Computed values

Task: estimate the GGA-PBE result for scheelite strontium tungstate (remark: the highest of several in any direction).
Answer: zone-centre longitudinal optic mode frequency 872 cm-1

Task: estimate the B3LYP result for tetragonal barium molybdate (remark: the highest of several in any direction).
Answer: zone-centre longitudinal optic mode frequency 913 cm-1

Q: What does revPBE give for stibnite antimony sulfide (Pnma, #62) (remark: it relaxed far from the starting structure; the highest of several in any direction)?
A: The zone-centre longitudinal optic mode frequency is 345 cm-1.

Task: estimate the r2SCANh result for 3R-CuLaO$_2$ (remark: the highest of several in any direction).
Answer: zone-centre longitudinal optic mode frequency 709 cm-1

Task: estimate the PBE+U result for magnetite (ferroferric oxide) (Fd$\bar{3}$m, #227) (remark: the highest of several).
Answer: zone-centre longitudinal optic mode frequency 631 cm-1

Task: estimate the r2SCAN+rVV10 result for corundum-type Ta$_2$Mg$_4$O$_9$ (P$\bar{3}$c1, #165) (remark: the highest of several in any direction).
Answer: zone-centre longitudinal optic mode frequency 814 cm-1

Task: estimate the r2SCAN+D4 result for alpha-potassium hydrogen difluoride (I4/mcm, #140) (remark: the highest of several in any direction).
Answer: zone-centre longitudinal optic mode frequency 1704 cm-1

Task: estimate the PBE0 result for tetragonal Na3SbS4 (P-421c) (remark: the highest of several in any direction).
Answer: zone-centre longitudinal optic mode frequency 414 cm-1